* SnSi2CGe2(100) [I-4m2], 7.3 Å film: GGA-PBEsol average nearest-neighbor distance ⟨dNN⟩ 2.239 angstrom, film thickness measured between the outermost atomic centers 6.638 angstrom, minimum nearest-neighbour distance 1.865 angstrom
* L21 NbRu2Al, neutral Nb antisite on the Al site, 32-atom cell: r²SCAN (remark: doubtful) density of states within about 0.4 eV of the Fermi energy 0.236 states/eV per atom
* YScSiO5 [C2], Cl dopant on an O site (site 3 of 10), 1 in 20: DFT-LDA computed largest Eg near the Fermi energy 4.144 eV, computed energy gap between occupied and unoccupied states 0.151 eV
* ZrHf3O8 [P2/m], N substituting for O (site 3 of 4), 1 in 16: r²SCAN ΔE_sub 5.4 eV
* 2H-Ge(0001), 13.4 Å film, hydrogen-capped: rSCAN computed direct band gap 0.211 eV
* InN(11-20), 3.5 Å film: PET-OMat-S (machine-learned potential) surface energy per unit area 1.1 J/m²
* Pb2CGe(11-20) [R3m], 4.9 Å film: GGA-PBEsol surface energy per unit area 0.7 J/m²
* MgZn2O3 [I-4m2], neutral Mg vacancy, under -2.4% of biaxial strain in the (001) plane, 30-atom cell, from the pure elements: RPBE (remark: doubtful: it includes the strain energy of another functional's geometry) formation energy E_f 7.5 eV